Within SCAN, Co₂GeSi (Pmn2₁) (remark: doubtful: it includes the strain energy of another functional's geometry) is found to have an E_form of -0.3 eV/atom. CdHgO₂ (P4/mmm) was studied in r²SCAN+SOC, where its N(E) within ~0.2 eV of E_F equals 0.143 states/eV per atom. Within r²SCAN, Ba₃Zr₂SnO₉ (P4/mmm) (at 4 GPa) is found to have a CBM effective mass of 0.46 m_e. Within GGA-PBEsol, a nanosheet of copper(II) chromate (CuCrO₄) (remark: doubtful) is found to have a net magnetization of 0.0 Bohr magnetons per atom.